Relaxed structures from a DFT study of these cases:
- an N vacancy with added 2 H near the interface of Al2SiO5 on GaN(0001)
- an N vacancy near the interface of Al2SiO5 on GaN(0001)

They can include metastable forms and reference structures, such as a clean host or a free molecule. Learned potentials proposed many of the starting structures, and made any amorphous part.

A periodic cell (Al30Ga75H6N74O76Si15, charge +1), relaxed in r2SCAN:
276
Lattice="11.4785 0 0 -0.4415 11.47 0 0.5053 -0.5656 23.5528" pbc="T T T"
N 3.581 0.919 0.03
N 7.232 8.598 0.043
N 0.987 10.131 0.038
N 0.464 1.662 0.065
N 2.69 3.96 0.086
N 8.067 5.546 0.08
N 10.275 7.842 0.059
N 9.373 10.867 0.075
Ga 8.452 0.721 0.496
Ga 5.379 1.487 0.493
Ga 3.63 7.526 0.526
Ga 10.681 3.003 0.647
Ga 7.566 3.727 0.551
Ga 4.501 4.511 0.579
Ga 1.412 5.292 0.626
Ga 9.87 5.999 0.604
Ga 6.689 6.819 0.622
Ga 0.579 8.323 0.647
Ga 5.845 9.827 0.555
Ga 2.811 10.549 0.583
Ga 2.239 2.189 0.686
Ga 8.93 9.076 0.718
Ga -0.34 11.376 0.71
N 8.461 0.682 2.483
N 5.388 1.437 2.48
N 7.59 3.731 2.522
N 3.609 7.547 2.526
N 5.843 9.874 2.523
N 2.285 2.184 2.616
N 10.68 2.972 2.597
N 4.503 4.488 2.554
N 1.419 5.284 2.582
N 9.817 6.029 2.567
N 6.715 6.803 2.582
N 0.551 8.32 2.581
N 8.938 9.094 2.638
N 2.748 10.607 2.552
N -0.359 11.374 2.63
Ga 6.707 0.179 3.163
Ga 3.637 0.915 3.183
Ga 0.519 1.694 3.241
Ga 8.902 2.46 3.174
Ga 5.825 3.219 3.159
Ga 2.744 3.989 3.188
Ga 11.134 4.759 3.209
Ga 8.037 5.517 3.176
Ga 4.939 6.278 3.163
Ga 1.876 7.052 3.22
Ga 10.262 7.806 3.22
Ga 7.148 8.586 3.198
Ga 4.077 9.324 3.151
Ga 0.985 10.104 3.211
Ga 9.339 10.892 3.22
N 6.708 0.175 5.136
N 8.915 2.453 5.141
N 5.825 3.216 5.129
N 8.035 5.514 5.141
N 4.941 6.274 5.129
N 4.074 9.326 5.117
N 3.62 0.913 5.156
N 0.53 1.688 5.197
N 2.737 3.977 5.158
N 11.133 4.747 5.161
N 1.859 7.05 5.171
N 10.25 7.817 5.171
N 7.146 8.588 5.157
N 0.957 10.105 5.159
N 9.349 10.888 5.173
Ga 2.736 10.573 5.743
Ga 11.559 -0.096 5.817
Ga 8.467 0.682 5.798
Ga 5.382 1.444 5.766
Ga 2.302 2.199 5.792
Ga 10.679 2.968 5.787
Ga 7.589 3.728 5.764
Ga 4.505 4.499 5.766
Ga 1.421 5.26 5.782
Ga 9.805 6.025 5.765
Ga 6.7 6.794 5.758
Ga 3.636 7.549 5.775
Ga 0.538 8.325 5.801
Ga 8.913 9.094 5.784
Ga 5.818 9.859 5.78
N 5.349 1.45 7.746
N 10.694 2.963 7.749
N 7.587 3.723 7.727
N 4.5 4.501 7.73
N 1.426 5.258 7.737
N 9.818 6.024 7.713
N 6.696 6.799 7.717
N 3.636 7.538 7.728
N 8.915 9.097 7.745
N 5.807 9.872 7.749
N 2.712 10.53 7.69
N 11.552 -0.093 7.796
N 8.467 0.683 7.763
N 2.309 2.185 7.8
N 0.544 8.335 7.759
Ga 3.601 0.827 8.258
Ga 11.141 4.753 8.35
Ga 8.039 5.532 8.3
Ga 10.25 7.814 8.338
Ga 6.686 0.196 8.364
Ga 0.525 1.691 8.404
Ga 8.928 2.47 8.374
Ga 5.812 3.243 8.37
Ga 2.751 4.005 8.383
Ga 4.943 6.274 8.39
Ga 1.875 7.048 8.363
Ga 7.141 8.583 8.357
Ga 4.056 9.299 8.39
Ga 0.959 10.112 8.421
Ga 9.332 10.867 8.423
H 3.479 0.28 9.872
N 8.07 5.575 10.23
N 6.635 0.266 10.308
N 8.951 2.494 10.342
N 5.842 3.318 10.325
N 11.159 4.76 10.308
N 1.879 7.081 10.301
N 10.277 7.821 10.275
N 7.128 8.601 10.302
N 0.561 1.708 10.387
N 2.744 4.093 10.361
N 4.948 6.274 10.355
N 4.066 9.261 10.362
N 9.296 10.881 10.412
N 0.927 10.161 10.453
Ga 9.823 6.055 10.844
Ga 7.63 3.832 10.863
Ga 6.72 6.806 10.896
Ga 0.531 8.311 10.922
Ga 5.817 9.892 10.915
Ga 8.424 0.727 10.98
Ga 2.222 2.413 11.027
Ga 10.692 3.019 10.994
Ga 1.4 5.358 10.96
Ga 8.898 9.031 11.005
Ga 11.477 -0.046 11.069
Ga 5.5 1.594 11.086
H 3.828 1.73 11.07
Ga 4.517 4.546 11.062
Ga 3.628 7.491 11.1
Ga 2.733 10.41 11.076
H 9.037 8.653 12.476
O 5.962 10.328 12.631
O 7.617 3.869 12.71
O 9.812 5.726 12.692
O 6.851 6.443 12.684
O 0.953 8.227 12.713
O 8.369 1.099 12.846
O 2.197 2.179 12.843
O 3.278 10.713 12.776
O 11.095 0.39 12.916
O 5.544 1.875 12.925
O 11.08 3.179 12.897
O 4.173 4.184 12.928
O 1.181 5.472 12.864
O 3.555 7.108 12.888
Al 7.206 2.318 13.481
Al 11.128 4.86 13.507
Al 8.22 5.479 13.508
Al 0.576 1.806 13.573
Al 3.893 2.29 13.634
Al 2.171 6.642 13.816
Al 9.514 0.175 13.901
O 8.144 10.092 13.985
Si 6.462 10.089 14.109
Si 0.568 8.846 14.155
Al 6.378 7.073 14.302
Si 2.885 10.874 14.345
O 1.385 10.217 14.381
Si 4.308 4.79 14.47
O 10.513 8.956 14.452
O 8.156 7.061 14.618
O 3.458 0.96 14.679
O 5.951 8.671 14.664
O 8.827 4.507 14.848
O 5.592 5.623 14.852
Al 8.866 8.658 14.851
O 7.23 2.442 15.145
O 2.97 5.529 15.107
O 1.158 7.561 15.051
O 6.519 -0.244 15.154
O 0.765 1.746 15.236
O 4.134 3.286 15.161
O 11.229 5.265 15.28
O 9.729 0.754 15.474
O 3.585 10.313 15.781
Si 9.793 4.769 16.044
Al 0.119 6.773 16.434
O 8.645 9.272 16.41
Al 5.66 -0.355 16.646
Al 1.089 0.857 16.617
Si 6.716 2.461 16.615
O 5.345 1.538 16.833
Al 3.671 2.404 16.762
O 0.793 10.598 16.836
O 10.118 3.384 16.872
Al 9.507 1.357 17.029
O 1.774 3.533 16.991
Al 2.793 5.052 16.996
O 9.711 6.128 16.962
O 2.723 0.992 17.316
O 6.632 3.915 17.252
O 1.481 6.209 17.416
O 11.168 8.184 17.364
Al 2.687 10.646 17.351
O 7.796 1.608 17.561
Al 0.242 3.262 17.733
O 3.906 6.606 17.687
O 6.724 6.796 17.726
O 4.024 3.887 17.765
Si 8.167 9.713 17.833
O 6.555 10.143 17.753
O 11.323 1.405 17.908
Si 0.417 9.447 17.94
O 9.389 -0.273 18.241
Al 8.441 6.74 18.234
O 2.051 9.07 18.155
O 4.236 10.805 18.179
Al 2.438 7.346 18.447
Si 5.335 6.904 18.517
Al 5.572 4.087 18.619
O 8.465 8.452 18.815
O 11.32 4.116 19.195
Al 5.453 10.066 19.209
O 11.284 10.214 19.186
Al 10.768 0.152 19.27
O 8.823 5.314 19.275
O 4.966 8.311 19.259
Al 7.547 1.723 19.41
O 9.169 2.547 19.469
O 6.198 2.805 19.646
O 5.394 5.597 19.553
Si 9.755 4.096 19.681
O 7.099 0.07 19.964
O 2.069 6.967 20.041
O 10.681 0.896 20.918
O 5.347 10.019 21.075
O 1.742 -0.371 21.304
O 1.413 2.564 21.306
O 10.11 3.823 21.31
O 2.328 4.722 21.297
O 9.385 7.288 21.294
O 6.349 7.493 21.342
O 8.04 9.844 21.344
O 7.662 1.964 21.353
O 4.605 2.602 21.42
O 0.221 8.651 21.446
O 2.922 9.042 21.359
Al 9.434 2.143 21.545
Si 6.235 2.925 21.52
O 6.691 4.47 21.501
Al 5.665 5.871 21.504
O 0.295 6.029 21.47
Si 2.41 6.351 21.486
O 4.046 6.678 21.5
Al 4.602 8.435 21.527
Si 6.754 10.792 21.478
Al 0.46 4.23 21.558
Al 7.928 8.127 21.695
Al 0.83 0.99 21.765
Al 3.046 3.201 21.79
Si 1.513 9.59 21.812
Si 10.87 7.314 21.853
H 4.036 0.357 22.562
H 8.533 4.99 22.612
H 9.879 10.225 22.609
N 7.174 -0.349 23.253
N 9.462 1.929 23.439
N 6.31 2.685 23.424
N 2.31 6.516 23.367
N 11.689 4.166 23.51
N 5.469 5.709 23.529
N 4.625 8.733 23.494

A periodic cell (Al30Ga75H6N74O76Si15, charge +2, net moment 1 μB), relaxed in r2SCAN:
276
Lattice="11.4785 0 0 -0.4415 11.47 0 0.5053 -0.5656 23.5528" pbc="T T T"
N 3.588 0.925 0.033
N 0.995 10.138 0.038
N 0.47 1.665 0.063
N 2.697 3.965 0.088
N 8.073 5.555 0.079
N 10.28 7.848 0.064
N 7.236 8.605 0.053
N 9.38 10.872 0.079
Ga 8.46 0.725 0.5
Ga 5.385 1.495 0.494
Ga 7.572 3.737 0.547
Ga 3.635 7.533 0.541
Ga 10.686 3.007 0.643
Ga 4.508 4.52 0.577
Ga 1.416 5.3 0.623
Ga 9.874 6.008 0.606
Ga 6.695 6.827 0.627
Ga 5.848 9.833 0.567
Ga 2.815 10.557 0.589
Ga 2.244 2.194 0.686
Ga 0.583 8.334 0.652
Ga 8.937 9.082 0.723
Ga -0.333 11.378 0.71
N 8.468 0.69 2.487
N 5.394 1.448 2.484
N 7.594 3.745 2.518
N 3.615 7.564 2.541
N 5.845 9.883 2.537
N 2.289 2.197 2.618
N 10.682 2.985 2.591
N 4.511 4.505 2.552
N 1.422 5.304 2.578
N 9.821 6.044 2.571
N 6.72 6.813 2.588
N 0.559 8.337 2.59
N 8.944 9.102 2.643
N 2.755 10.621 2.56
N -0.35 11.378 2.631
Ga 6.713 0.189 3.164
Ga 3.642 0.928 3.183
Ga 0.515 1.702 3.225
Ga 8.904 2.472 3.164
Ga 5.83 3.234 3.151
Ga 2.748 4.011 3.169
Ga 11.139 4.773 3.2
Ga 8.043 5.53 3.176
Ga 4.945 6.293 3.168
Ga 1.881 7.069 3.225
Ga 10.271 7.82 3.224
Ga 7.155 8.595 3.2
Ga 4.079 9.342 3.168
Ga 0.999 10.118 3.224
Ga 9.347 10.899 3.217
N 6.715 0.185 5.142
N 8.91 2.469 5.13
N 5.827 3.235 5.125
N 2.74 4.014 5.134
N 8.041 5.529 5.145
N 4.945 6.298 5.139
N 4.071 9.355 5.147
N 3.622 0.941 5.166
N 0.514 1.698 5.176
N 11.138 4.767 5.153
N 1.867 7.076 5.181
N 10.265 7.836 5.182
N 7.153 8.599 5.161
N 0.985 10.127 5.185
N 9.36 10.893 5.173
Ga 2.279 2.241 5.731
Ga 11.568 -0.088 5.81
Ga 8.482 0.695 5.779
Ga 5.394 1.463 5.751
Ga 10.672 2.988 5.761
Ga 7.59 3.744 5.755
Ga 4.507 4.517 5.751
Ga 1.423 5.286 5.771
Ga 9.812 6.042 5.761
Ga 6.707 6.808 5.761
Ga 3.641 7.573 5.789
Ga 0.551 8.349 5.816
Ga 8.918 9.103 5.787
Ga 5.828 9.866 5.781
Ga 2.752 10.615 5.786
N 8.493 0.689 7.741
N 5.364 1.463 7.747
N 2.245 2.262 7.704
N 10.673 2.989 7.721
N 7.582 3.734 7.727
N 4.5 4.511 7.722
N 1.424 5.295 7.73
N 9.825 6.043 7.712
N 6.703 6.808 7.727
N 11.569 -0.098 7.794
N 3.646 7.576 7.753
N 0.568 8.373 7.787
N 8.92 9.097 7.754
N 5.82 9.868 7.751
N 2.751 10.629 7.8
Ga 3.568 0.982 8.19
Ga 6.721 0.185 8.324
Ga 0.487 1.706 8.346
Ga 2.74 4.037 8.348
Ga 11.144 4.766 8.334
Ga 8.049 5.54 8.29
Ga 10.267 7.828 8.338
Ga 8.923 2.477 8.353
Ga 5.812 3.253 8.357
Ga 4.947 6.282 8.381
Ga 1.886 7.067 8.373
Ga 7.15 8.586 8.373
Ga 4.078 9.335 8.431
Ga 9.347 10.866 8.411
Ga 0.996 10.146 8.46
H 3.246 1.209 9.946
N 8.074 5.54 10.224
N 6.76 0.197 10.256
N 0.465 1.686 10.325
N 8.942 2.488 10.327
N 5.8 3.215 10.338
N 2.742 4.024 10.342
N 11.169 4.75 10.295
N 4.96 6.212 10.35
N 1.903 7.052 10.316
N 10.301 7.806 10.281
N 7.14 8.574 10.339
N 4.111 9.256 10.41
N 9.334 10.843 10.405
N 1.025 10.176 10.516
Ga 2.196 2.278 10.811
Ga 7.602 3.791 10.831
Ga 9.832 6.032 10.837
Ga 5.447 1.406 10.917
Ga 6.728 6.768 10.887
Ga 0.555 8.287 10.93
Ga 11.502 -0.073 11.049
Ga 8.488 0.713 10.959
Ga 10.682 3.015 10.966
Ga 4.501 4.476 11.047
Ga 1.415 5.311 10.957
Ga 8.923 9.008 11.01
Ga 5.869 9.892 10.957
Ga 3.66 7.428 11.107
Ga 2.774 10.222 11.339
H 9.057 8.629 12.484
O 2.271 1.998 12.644
O 7.614 3.862 12.682
O 9.825 5.69 12.689
O 6.852 6.389 12.669
O 0.97 8.211 12.725
O 5.965 10.565 12.655
O 8.471 1.095 12.847
O 11.142 0.324 12.905
O 5.655 1.671 12.947
O 11.13 3.132 12.869
O 4.224 4.009 12.93
O 1.19 5.427 12.86
O 3.583 6.943 12.873
O 3.376 10.044 13.022
H 5.746 0.694 13.144
Al 0.644 1.743 13.486
Al 7.391 2.344 13.495
Al 11.14 4.81 13.499
Al 8.232 5.47 13.502
Al 3.838 2.213 13.606
Al 2.177 6.586 13.819
Al 9.579 0.122 13.903
O 8.134 10.07 13.974
Si 6.457 10.084 14.106
Si 0.548 8.793 14.176
Al 6.334 7.005 14.268
Si 2.894 10.65 14.439
O 3.589 0.743 14.456
Si 4.29 4.686 14.468
O 5.906 8.631 14.479
O 10.486 8.869 14.458
O 1.32 10.184 14.464
O 8.111 7.018 14.626
O 8.829 4.451 14.821
O 5.574 5.534 14.824
Al 8.834 8.611 14.852
O 0.922 1.717 15.141
O 7.195 2.376 15.14
O 2.968 5.456 15.103
O 1.162 7.507 15.051
O 6.479 -0.313 15.201
O 4.056 3.173 15.15
O 11.227 5.227 15.27
O 9.806 0.735 15.47
O 3.556 10.231 15.91
Si 9.791 4.731 16.028
Al 0.103 6.741 16.439
O 8.57 9.267 16.386
Al 1.075 0.832 16.566
Si 6.703 2.432 16.623
Al 5.629 -0.367 16.712
O 5.322 1.531 16.85
Al 3.636 2.433 16.834
O 10.132 3.347 16.847
O 9.696 6.097 16.937
O 0.77 10.593 16.897
Al 9.511 1.329 17.029
O 1.802 3.506 17.027
Al 2.797 5.061 17.012
O 6.644 3.901 17.227
O 2.718 0.977 17.261
O 11.15 8.167 17.346
O 1.471 6.194 17.423
Al 2.656 10.64 17.445
O 7.792 1.58 17.55
Al 0.247 3.24 17.741
O 3.892 6.615 17.689
O 6.706 6.789 17.705
O 4.052 3.921 17.762
Si 8.14 9.704 17.829
O 6.526 10.143 17.777
O 11.331 1.387 17.883
Si 0.381 9.42 17.969
O 9.384 -0.286 18.22
Al 8.425 6.724 18.222
O 2.014 9.057 18.209
O 4.21 10.838 18.261
Si 5.327 6.914 18.518
Al 2.422 7.337 18.465
Al 5.61 4.109 18.614
O 8.456 8.438 18.794
O 11.311 4.122 19.172
O 11.225 10.167 19.215
Al 10.755 0.134 19.273
O 8.811 5.302 19.261
O 4.965 8.318 19.26
Al 5.442 10.073 19.251
Al 7.552 1.721 19.415
O 9.175 2.539 19.441
O 6.208 2.813 19.634
O 5.403 5.609 19.552
Si 9.752 4.09 19.671
O 7.103 0.071 19.979
O 2.065 6.956 20.057
O 10.681 0.897 20.911
O 5.354 10.021 21.102
O 1.741 -0.374 21.29
O 7.67 1.978 21.347
O 1.416 2.566 21.303
O 10.113 3.815 21.297
O 2.33 4.723 21.311
O 9.386 7.292 21.296
O 8.049 9.846 21.346
O 4.612 2.606 21.413
O 6.352 7.503 21.35
O 2.931 9.045 21.361
Si 6.24 2.933 21.523
O 6.692 4.477 21.498
Al 5.671 5.879 21.513
O 0.283 6.022 21.474
Si 2.42 6.351 21.502
O 4.052 6.681 21.506
O 0.232 8.645 21.452
Si 6.764 10.793 21.494
Al 9.441 2.14 21.552
Al 0.461 4.232 21.57
Al 4.606 8.437 21.552
Al 7.932 8.13 21.706
Al 0.835 0.99 21.76
Al 3.052 3.202 21.792
Si 1.519 9.591 21.812
Si 10.871 7.314 21.857
H 4.044 0.36 22.565
H 8.539 5.004 22.611
H 9.885 10.228 22.613
N 7.183 -0.344 23.263
N 9.466 1.933 23.441
N 6.315 2.692 23.422
N 2.315 6.524 23.374
N 11.691 4.171 23.513
N 5.475 5.719 23.534
N 4.628 8.738 23.508

A periodic cell (Al30Ga75H6N74O76Si15, charge +2, net moment 1 μB), relaxed in r2SCAN:
276
Lattice="11.4785 0 0 -0.4415 11.47 0 0.5053 -0.5656 23.5528" pbc="T T T"
N 3.61 0.94 0.043
N 8.091 5.558 0.049
N 10.319 7.857 0.05
N 7.269 8.603 0.001
N 1.033 10.154 0.031
N 0.489 1.681 0.053
N 2.713 3.974 0.096
N 9.412 10.883 0.064
N 4.971 6.295 0.354
Ga 8.498 0.745 0.489
Ga 5.413 1.485 0.499
Ga 7.585 3.737 0.537
Ga 10.707 3.02 0.642
Ga 1.445 5.316 0.644
Ga 9.899 6.018 0.611
Ga 6.784 6.857 0.649
Ga 3.602 7.606 0.585
Ga 5.912 9.854 0.573
Ga 2.835 10.595 0.62
Ga 2.257 2.2 0.699
Ga 4.494 4.457 0.663
Ga 0.606 8.357 0.665
Ga 8.966 9.096 0.704
Ga -0.306 11.394 0.706
N 8.493 0.703 2.472
N 5.418 1.45 2.483
N 7.611 3.756 2.507
N 5.877 9.889 2.532
N 2.303 2.207 2.623
N 10.701 2.999 2.583
N 4.52 4.5 2.608
N 1.442 5.319 2.587
N 9.838 6.056 2.562
N 6.754 6.826 2.599
N 3.629 7.591 2.565
N 0.578 8.353 2.593
N 8.964 9.112 2.622
N 2.778 10.634 2.57
N -0.327 11.386 2.623
Ga 6.742 0.198 3.17
Ga 3.662 0.944 3.2
Ga 0.528 1.71 3.232
Ga 8.922 2.483 3.167
Ga 5.859 3.23 3.173
Ga 2.75 4.016 3.207
Ga 11.154 4.784 3.209
Ga 8.067 5.529 3.193
Ga 4.967 6.306 3.187
Ga 10.288 7.833 3.231
Ga 7.185 8.61 3.22
Ga 4.108 9.368 3.196
Ga 1.019 10.132 3.242
Ga 9.369 10.909 3.216
Ga 1.891 7.084 3.25
N 6.733 0.189 5.135
N 8.922 2.476 5.124
N 5.844 3.239 5.129
N 2.746 4.026 5.149
N 8.057 5.533 5.148
N 4.959 6.308 5.143
N 3.636 0.952 5.165
N 0.522 1.705 5.172
N 11.148 4.778 5.153
N 1.879 7.09 5.19
N 10.282 7.845 5.179
N 7.172 8.606 5.167
N 4.089 9.37 5.159
N 1.005 10.139 5.191
N 9.377 10.899 5.165
Ga 2.287 2.248 5.743
Ga 11.583 -0.079 5.824
Ga 8.498 0.7 5.787
Ga 5.41 1.465 5.763
Ga 10.682 2.996 5.769
Ga 7.603 3.746 5.773
Ga 4.521 4.521 5.765
Ga 1.43 5.3 5.789
Ga 9.825 6.054 5.776
Ga 6.723 6.813 5.775
Ga 3.656 7.584 5.806
Ga 0.564 8.364 5.837
Ga 8.939 9.112 5.799
Ga 5.848 9.876 5.802
Ga 2.768 10.631 5.815
N 8.501 0.691 7.739
N 5.378 1.46 7.732
N 2.246 2.273 7.689
N 10.675 2.997 7.719
N 7.585 3.733 7.731
N 4.509 4.511 7.722
N 1.423 5.313 7.733
N 9.829 6.055 7.719
N 6.712 6.807 7.726
N 11.584 -0.093 7.796
N 3.653 7.583 7.754
N 0.579 8.39 7.796
N 8.939 9.102 7.753
N 5.838 9.87 7.759
N 2.768 10.649 7.817
Ga 3.582 1.012 8.22
Ga 6.726 0.193 8.344
Ga 0.494 1.715 8.348
Ga 2.74 4.048 8.346
Ga 11.146 4.774 8.343
Ga 8.053 5.535 8.305
Ga 8.927 2.478 8.366
Ga 5.811 3.238 8.378
Ga 4.952 6.283 8.39
Ga 1.893 7.083 8.391
Ga 10.283 7.836 8.364
Ga 7.17 8.583 8.375
Ga 9.361 10.872 8.418
Ga 4.091 9.339 8.451
Ga 1.017 10.159 8.498
H 3.267 1.378 9.874
N 8.069 5.518 10.231
N 6.771 0.177 10.266
N 0.463 1.695 10.317
N 8.935 2.48 10.329
N 5.768 3.16 10.338
N 2.725 4.058 10.321
N 11.16 4.754 10.293
N 4.96 6.206 10.345
N 1.903 7.073 10.326
N 10.324 7.809 10.303
N 7.178 8.547 10.327
N 4.131 9.233 10.407
N 9.354 10.844 10.396
N 1.072 10.195 10.546
Ga 2.18 2.321 10.804
Ga 9.826 6.032 10.848
Ga 7.578 3.769 10.853
Ga 6.726 6.753 10.884
Ga 5.896 9.847 10.942
Ga 8.502 0.698 10.972
Ga 10.671 3.017 10.963
Ga 4.495 4.468 11.041
Ga 1.407 5.332 10.95
Ga 0.585 8.321 10.964
Ga 8.944 9.013 11.018
Ga 11.522 -0.072 11.053
Ga 5.561 1.362 11.098
Ga 3.667 7.441 11.113
H 4.152 0.383 11.306
Ga 2.888 10.329 11.36
H 9.089 8.715 12.507
O 2.286 1.983 12.617
O 5.965 10.461 12.628
O 7.606 3.828 12.697
O 9.792 5.668 12.694
O 6.813 6.369 12.665
O 8.422 1.081 12.845
O 1.155 5.451 12.839
O 0.907 8.172 12.787
O 11.113 0.334 12.896
O 5.57 1.844 12.889
O 11.136 3.132 12.852
O 4.126 4.084 12.881
O 3.551 6.955 12.872
O 3.315 9.914 13.078
Al 0.655 1.739 13.455
Al 7.227 2.28 13.463
Al 11.13 4.807 13.48
Al 8.19 5.445 13.494
Al 3.901 2.173 13.565
Al 2.107 6.655 13.779
Al 9.538 0.135 13.909
O 8.096 10.083 14.031
Si 6.404 10.079 14.107
Si 0.49 8.811 14.222
Al 6.298 7.002 14.263
Si 4.209 4.716 14.404
Si 2.853 10.636 14.428
O 3.537 0.73 14.45
O 5.885 8.622 14.536
O 10.436 8.868 14.547
O 1.254 10.215 14.483
O 8.08 7.02 14.606
O 5.488 5.555 14.818
O 8.726 4.468 14.855
Al 8.765 8.617 14.887
O 2.874 5.458 15.049
O 0.872 1.714 15.118
O 7.248 2.283 15.14
O 4.015 3.188 15.095
O 1.119 7.532 15.101
O 6.44 -0.346 15.238
O 11.181 5.215 15.253
O 9.824 0.674 15.504
O 3.493 10.226 15.921
Si 9.746 4.725 16.002
Al 0.966 0.775 16.508
Al 11.527 6.746 16.451
O 8.475 9.181 16.463
Si 6.67 2.4 16.584
Al 5.524 -0.335 16.689
Al 3.515 2.424 16.73
O 5.261 1.535 16.828
O 10.074 3.33 16.81
O 1.741 3.492 16.92
Al 2.708 5.048 16.894
O 9.679 6.092 16.924
O 0.679 10.551 16.917
Al 9.452 1.335 17.02
O 6.569 3.886 17.146
O 2.624 0.959 17.209
O 1.426 6.18 17.422
O 11.085 8.124 17.449
Al 2.561 10.637 17.421
O 3.85 6.611 17.468
O 6.727 6.833 17.511
O 7.752 1.631 17.604
Al 11.682 3.226 17.662
O 3.942 3.902 17.702
O 11.284 1.387 17.869
Si 8.092 9.71 17.889
O 6.492 10.208 17.895
Si 0.321 9.399 18.022
O 9.363 -0.297 18.217
Al 8.422 6.764 18.152
Si 5.297 6.922 18.208
O 1.965 9.044 18.22
O 4.119 10.835 18.253
Al 2.43 7.326 18.397
Al 5.501 4.053 18.484
O 8.375 8.43 18.869
O 11.312 4.206 19.047
O 4.879 8.223 19.079
Al 5.282 9.922 19.16
Al 10.72 0.159 19.267
O 8.778 5.354 19.261
O 5.384 5.639 19.294
O 11.189 10.182 19.262
O 9.222 2.619 19.43
Al 7.565 1.923 19.462
Si 9.795 4.174 19.625
O 6.153 2.952 19.663
O 2.236 6.944 20.021
O 7.39 0.348 20.223
O 10.69 0.955 20.9
Al 5.61 6.035 20.998
O 5.468 10.02 20.959
O 1.761 -0.344 21.288
O 1.436 2.594 21.308
O 10.211 3.906 21.25
O 2.425 4.724 21.32
O 9.472 7.256 21.281
O 6.391 7.551 21.257
O 3.001 9.122 21.344
O 4.597 2.432 21.445
O 7.718 2.466 21.371
O 0.315 8.647 21.431
O 8.132 9.826 21.354
Al 9.47 2.244 21.523
O 0.448 6.07 21.478
Si 2.437 6.354 21.501
Si 6.87 10.801 21.467
Si 6.148 3.009 21.584
Al 0.53 4.249 21.594
O 4.109 6.722 21.592
Al 8.005 8.115 21.637
Al 4.64 8.513 21.642
Al 0.838 1.014 21.746
O 6.192 4.626 21.704
Al 3.09 3.176 21.801
Si 1.57 9.629 21.808
Si 10.952 7.327 21.853
H 4.067 0.397 22.575
H 8.594 5.031 22.582
H 9.908 10.245 22.597
N 7.219 -0.344 23.243
N 9.489 1.956 23.416
N 2.346 6.547 23.386
N 6.305 2.701 23.458
N 11.723 4.193 23.515
N 4.672 8.782 23.529
